Computed values

Q: What does DFT (r2SCAN) give for Rh in Cu?
A: The stacking-fault formation energy per unit area in the pure metal is 51.1 mJ/m² and the volume change per dissolved impurity atom is 2.98 Å^3.